Task: estimate the HSE06 hybrid DFT result for wurtzstannite Cu₂Se₄SiZn.
Answer: calculated band gap Eg 1.68 eV
As measured, it has a band gap of 2.2 eV (wurtz-stannite, indirect, E parallel to c, extrapolated to 0 K).

Q: What does HSE06 hybrid DFT give for SnSb2O6 (P-31m)?
A: The calculated band gap Eg is 2.47 eV.

Task: estimate the HSE06 hybrid DFT result for RbMn2I3Br2 (C2).
Answer: calculated band gap Eg 4.62 eV

Q: What does rev-vdW-DF2 give for As₄FO₆Tl (P1, #1)?
A: The calculated band gap Eg is 2.87 eV.

Task: estimate the HSE06 hybrid DFT result for InNbMo2S6 (P-62m).
Answer: calculated band gap Eg 0.93 eV

Q: What does BEEF-vdW give for LiBaBr3 (P21)?
A: The calculated band gap Eg is 4.42 eV.

Q: What does DFT (PBE) give for BaF₄Tl₂ (I4/mmm, #139)?
A: The calculated band gap Eg is 3.91 eV.

Q: What does r2SCAN meta-GGA give for Na2ZnS2 (P-4m2)?
A: The calculated band gap Eg is 2.38 eV.